## CoPdNi<sub>3</sub> [Imm2], +2.4% uniaxial strain along [001]
PBEsol+DMFT results
largest lasting moment of a d shell in the paramagnet: 1.547 μB
largest instantaneous moment of a d shell: 1.857 μB
mass enhancement of the quasiparticles: 3.318

## CuSnO<sub>2</sub> [C2/m], -3% biaxial strain in the (010) plane
PBEsol+DMFT results
largest lasting moment of a d shell in the paramagnet: 0.832 μB
largest instantaneous moment of a d shell: 0.934 μB

## Ni<sub>8</sub>As<sub>2</sub>P [C2/m]
PBEsol+DMFT results
largest lasting moment of a d shell in the paramagnet: 0.067 μB
largest instantaneous moment of a d shell: 0.991 μB
mass enhancement of the quasiparticles: 1.382

## Rb<sub>3</sub>CoH<sub>6</sub> [Fm-3m], +1.2% biaxial strain in the (111) plane
PBEsol+DMFT results
largest lasting moment of a d shell in the paramagnet: 0.000 μB
largest instantaneous moment of a d shell: 1.187 μB